First-principles data

With DFT-PBEsol, we obtain for Al5P2Sb3 (space group I-4m2) a directional harmonic mean hole mass ⟨1/m$_{h}$*⟩⁻¹ of 0.225 m0, a G$_{Hill}$ of 33.87 GPa, a VRH-averaged elastic modulus E of 86.43 GPa, an elastic modulus C$_{11}$ of 117.4 GPa and an elastic modulus C$_{12}$ of 28.22 GPa.
With vdW-DF-cx, we obtain for Al1 Hf1 Li1 Pd1 (space group F$\bar{4}$3m) a directional harmonic mean hole mass ⟨1/m$_{h}$*⟩⁻¹ of 0.664 m0, a G$_{Hill}$ of 71.54 GPa, a VRH-averaged elastic modulus E of 180.1 GPa, an elastic modulus C$_{11}$ of 178.5 GPa and an elastic modulus C$_{12}$ of 97.51 GPa.
Calculations on Cs4 F3 I1 (space group Pm$\bar{3}$m) with DFT (LDA) yield a directional harmonic mean hole mass ⟨1/m$_{h}$*⟩⁻¹ of 0.611 m0, a G$_{Hill}$ of 7.80 GPa, a VRH-averaged elastic modulus E of 20.56 GPa, a maximum zone-centre vibrational frequency of the computational cell of 164.5 1/cm, a Poisson's ratio ν$_{H}$ in the Hill approximation of 0.318 and an aggregate compressional wave velocity V$_{P}$ of 2.634 km s⁻¹.
Calculations on Na2HgGeSSe3 (space group Cm) with DFT-PBEsol (remark: doubtful) yield a directional harmonic mean hole mass ⟨1/m$_{h}$*⟩⁻¹ of 0.937 m0.
With MS1, we obtain for Ba1 O6 Sb1 V1 (space group P312) a directional harmonic mean hole mass ⟨1/m$_{h}$*⟩⁻¹ of 1.980 m0.
Calculations on N2 Rb1 Ta1 (space group R$\bar{3}$m) with DFT-PBEsol yield a directional harmonic mean hole mass ⟨1/m$_{h}$*⟩⁻¹ of 0.338 m0.
With SCAN, we obtain for AgScS2 (space group P3m1) a directional harmonic mean hole mass ⟨1/m$_{h}$*⟩⁻¹ of 0.483 m0.
Calculations on Ag1 Ga1 S4 Zn2 (space group I$\bar{4}$2m) with DFT-PBEsol yield a directional harmonic mean hole mass ⟨1/m$_{h}$*⟩⁻¹ of 0.448 m0, a G$_{Hill}$ of 28.40 GPa, a VRH-averaged elastic modulus E of 75.79 GPa, an elastic modulus C$_{11}$ of 100.5 GPa, an elastic modulus C$_{12}$ of 65.09 GPa and an elastic modulus C$_{13}$ of 64.45 GPa.
Calculations on As2 Ba1 Li2 Sr1 (space group P$\bar{3}$m1) with N12 yield a directional harmonic mean hole mass ⟨1/m$_{h}$*⟩⁻¹ of 0.159 m0, a G$_{Hill}$ of 29.27 GPa, a VRH-averaged elastic modulus E of 69.91 GPa, an elastic modulus C$_{11}$ of 83.89 GPa and an elastic modulus C$_{12}$ of 16.01 GPa.
Calculations on Ga4Al2AsSb5 (space group P3m1) with DFT-HSE06 (remark: doubtful: the gap is so narrow that the bands may be inverted) yield a directional harmonic mean hole mass ⟨1/m$_{h}$*⟩⁻¹ of 0.101 m0.
With DFT-r2SCAN, we obtain for Hf1 La2 Mg1 O6 (space group R$\bar{3}$) a directional harmonic mean hole mass ⟨1/m$_{h}$*⟩⁻¹ of 1.101 m0.
Calculations on Hf1 Mg1 N4 Ti1 Zn1 (space group P2/m) with N12 (remark: doubtful) yield a directional harmonic mean hole mass ⟨1/m$_{h}$*⟩⁻¹ of 0.784 m0.
With WC, we obtain for Ca2 Mg1 O4 Sr1 (space group Cmmm) a directional harmonic mean hole mass ⟨1/m$_{h}$*⟩⁻¹ of 0.851 m0.
Calculations on SrAl2O4 (space group Fd-3m) with DFT-PBEsol yield a directional harmonic mean hole mass ⟨1/m$_{h}$*⟩⁻¹ of 1.978 m0, a G$_{Hill}$ of 34.09 GPa, a VRH-averaged elastic modulus E of 95.43 GPa, an elastic modulus C$_{11}$ of 174.9 GPa and an elastic modulus C$_{12}$ of 149.9 GPa.
Calculations on Al1 Bi3 Ga2 H3 Rb3 (space group R3) with TASK (remark: doubtful) yield a directional harmonic mean hole mass ⟨1/m$_{h}$*⟩⁻¹ of 0.107 m0.
Calculations on Ag4 Ba3 S6 Sr1 (space group Cm) with DFT-PBEsol yield a directional harmonic mean hole mass ⟨1/m$_{h}$*⟩⁻¹ of 0.547 m0, a G$_{Hill}$ of 23.95 GPa, a VRH-averaged elastic modulus E of 62.75 GPa, a Poisson's ratio ν$_{H}$ in the Hill approximation of 0.310 and an aggregate compressional wave velocity V$_{P}$ of 3.956 km s⁻¹.
With DFT-r2SCAN, we obtain for Cd1 Mg1 O3 Zn1 (space group R3m) (remark: doubtful) a directional harmonic mean hole mass ⟨1/m$_{h}$*⟩⁻¹ of 0.828 m0.
Calculations on SrPbO$_{3}$ (strontium plumbate) (space group I4/mcm) with AM05 (remark: doubtful: the gap is so narrow that the bands may be inverted) yield a directional harmonic mean hole mass ⟨1/m$_{h}$*⟩⁻¹ of 1.014 m0.
Calculations on P2 S1 Se2 (space group R$\bar{3}$m) with rVV10 (remark: doubtful: the gap is so narrow that the bands may be inverted) yield a directional harmonic mean hole mass ⟨1/m$_{h}$*⟩⁻¹ of 0.259 m0.
Calculations on Ag2 Li1 Na1 Se4 Zn2 (space group C222) with vdW-DF2 yield a directional harmonic mean hole mass ⟨1/m$_{h}$*⟩⁻¹ of 0.824 m0.
Calculations on In5AlP6 (space group P3m1) with DFT-r2SCAN yield a directional harmonic mean hole mass ⟨1/m$_{h}$*⟩⁻¹ of 0.252 m0.
With DFT (LDA), we obtain for Al2 As5 In5 P2 (space group R3m) (remark: doubtful: the gap is so narrow that the bands may be inverted) a directional harmonic mean hole mass ⟨1/m$_{h}$*⟩⁻¹ of 0.063 m0.
Calculations on Mg2 S1 Te2 Zn1 (space group Imm2) with PBEsol+D3(BJ) yield a directional harmonic mean hole mass ⟨1/m$_{h}$*⟩⁻¹ of 0.373 m0.
Calculations on H2 K1 Pd1 Rb1 (space group Cmcm) with rev-vdW-DF2 yield a directional harmonic mean hole mass ⟨1/m$_{h}$*⟩⁻¹ of 1.502 m0.
Calculations on Br4 Cs5 H1 (space group I4/m) with optPBE-vdW (remark: doubtful) yield a directional harmonic mean hole mass ⟨1/m$_{h}$*⟩⁻¹ of 3.510 m0.
Calculations on Sr4Au4AsP3 (space group Imm2) with DFT-r2SCAN yield a directional harmonic mean hole mass ⟨1/m$_{h}$*⟩⁻¹ of 0.131 m0.
Calculations on S4 Sn1 Zn2 (space group I$\bar{4}$) with DFT (LDA) yield a directional harmonic mean hole mass ⟨1/m$_{h}$*⟩⁻¹ of 0.362 m0, a G$_{Hill}$ of 29.09 GPa, a VRH-averaged elastic modulus E of 73.08 GPa, an elastic modulus C$_{11}$ of 73.96 GPa and an elastic modulus C$_{12}$ of 43.78 GPa.
With DFT-r2SCAN, we obtain for Cl2 Cs2 I4 Te1 (space group I4/mmm) a directional harmonic mean hole mass ⟨1/m$_{h}$*⟩⁻¹ of 1.026 m0.
Calculations on Cu4 Ge1 S3 Se5 Si1 Zn2 (space group P1) with AM05 yield a directional harmonic mean hole mass ⟨1/m$_{h}$*⟩⁻¹ of 0.316 m0.
With DFT-PBEsol, we obtain for elpasolite Cs$_{2}$NaLuBr$_{6}$ (space group Fm$\bar{3}$m) (remark: doubtful) a directional harmonic mean hole mass ⟨1/m$_{h}$*⟩⁻¹ of 1.288 m0.
Calculations on B1 Ga2 P3 (space group P3m1) with DFT-r2SCAN yield a directional harmonic mean hole mass ⟨1/m$_{h}$*⟩⁻¹ of 0.245 m0.
Calculations on Cd1 Mg2 S2 Se2 Zn1 (space group Amm2) with DFT-r2SCAN yield a directional harmonic mean hole mass ⟨1/m$_{h}$*⟩⁻¹ of 0.491 m0, a maximum zone-centre vibrational frequency of the computational cell of 349.7 1/cm and an alloy formation enthalpy from the Amm2 parent compounds Mg$_{2}$CdZnSe$_{4}$ and Mg$_{2}$CdZnS$_{4}$ of 8.010 meV per atom.